Computed values

- NbSeS in P-3m1, #164, ordered, space group P-3m1, 12% unlike pairs: LDA (remark: doubtful: it includes the strain energy of another functional's geometry) energy relative to the P-3m1 order with 25% unlike pairs -3.271 meV/atom
- Al8As7Sb in I-42m: SOGGA mean electron mass 0.30 m_e
- C22H12S4 in P-1, #2: LDA mean electron mass 3.48 m_e
- Mn2MoN in P-6m2, #187: PBEsol volume 10.3 Å³/atom
- LiNbO3-type ZnSnO3 in R3c: r2SCAN0 volume 11.1 Å³/atom
- Zr4AlSiC2 in P-6m2: MS2 density of states within about 0.2 eV of the Fermi level 0.376 states/eV per atom
- In5AlP6 in Pm, +0.75% biaxial strain in the (010) plane: r2SCAN theoretical smallest direct gap 1.260 eV
- stannite Cu2CdGeTe4, ε_[001] = +2%, uniaxial: r2SCAN volume 28.8 Å³/atom
- YCuS2 in C2/m, #12, using the YCuSe2 cell parameters: r2SCAN transverse speed of sound in a polycrystal 2.764 km/s, elastic Debye temperature 318.0 K
- Rb2SnSeTe in P21/m, #11: PBEsol volume 41.3 Å³/atom
- InSb in P42/mnm, #136: r2SCANh theoretical smallest direct gap 0.480 eV; vs experimental value: InSb (zincblende, F-43m): band gap = 0.17 eV (300 K)
- MoCo2 in I41/amd, #141, using the TaCo2 cell parameters: PBEsol mean distance to the nearest neighbour 2.544 Å, mean distance from the Mo site to its 12 nearest neighbours 2.609 Å
- MnGaGe in P4/nmm, +1.2% biaxial strain in the (001) plane: PBEsol theoretical band gap 0.00 eV
- MnRu4Ge3 in I4/mmm: PBEsol+DMFT largest lasting moment of a d shell in the paramagnet 3.387 μB, largest instantaneous moment of a d shell 3.589 μB
- Lu2CN2O2 in P-3m1: r2SCAN-L mean electron mass 0.63 m_e
- Fe2TlTe3 in Cmcm, spins up-up-down-down: PBEsol density of states within about 0.4 eV of the Fermi level 0.717 states/eV per atom, largest spin moment on one atom 1.952 μB, energy relative to the parallel start -6.551 meV per Fe atom
- cubic perovskite SrTiO3, +2.4% equibiaxial strain in (111), other strain components zero: HSE06 theoretical band gap 3.15 eV; vs experimental value: unstrained SrTiO3 (perovskite, Pm-3m): band gap = 3.3 eV
- AgBC4N4 in P-43m: DD-r2SCANH theoretical band gap 8.51 eV
- NbCu3Al2 in P63/mmc: r2SCAN density of states within about 0.4 eV of the Fermi level 0.361 states/eV per atom
- ScSnIO6 in P312, #149: MS-B86bl mean electron mass 0.60 m_e
- Fe4Ni3 in I4/mmm, -1.2% uniaxial strain along [001]: EAM (force field) (remark: doubtful: it relaxed to a cell whose proportions differ from the given one's by over 8%) volume 10.8 Å³/atom
- CaPb2Br6 in R-3m, #166: HSE06 theoretical smallest direct gap 3.522 eV
- InAl3P2SbAs in Cm, #8, ε_biax = +1% in the (100) plane: HSE06 theoretical band gap 1.53 eV
- SnSi7C2Ge6 in R3m, #160, ε_biax = +0.8% in the (0001) plane: rev-vdW-DF2 theoretical band gap 0.00 eV